DFT results

PtNiZn2, (110) film, about 9 Å thick ({101} on the underlying tetragonal axes) / RPBE / density of states within about 0.2 eV of the Fermi level: 0.406 states/eV per atom
(11-20) CoNiSi4 surface in R-3m, #166, 7.5 Å thin film / PBE / density of states within about 0.2 eV of the Fermi level: 0.434 states/eV per atom
Fe4Co in C2/m, #12 / r²SCAN (remark: doubtful) / density of states within about 0.2 eV of the Fermi level: 1.553 states/eV per atom
Ge3C in P3m1, (11-20) surface, 5.4 Å film / r²SCAN / density of states within about 0.2 eV of the Fermi level: 0.542 states/eV per atom